Simulation summary

BaSnF6 (R-3, no. 148) / revPBE (remark: doubtful: it relaxed to a cell whose proportions differ from the given one's by over 8%) / electron effective mass m* 0.90 m0
AuPb2Ga2 (Aea2, no. 41) / SevenNet-0 (machine-learned potential) / G_VRH 5.25 GPa / Hill Young's modulus EH 15.10 GPa
Ga5AlAs6 (Cm, no. 8) / TPSS / calculated minimum direct band gap 0.505 eV
Ba2H3NS6 (P-62m) / MACE-MPA-0 (machine-learned potential) (remark: without LO-TO splitting) / ω_max(Γ) 2589 cm⁻¹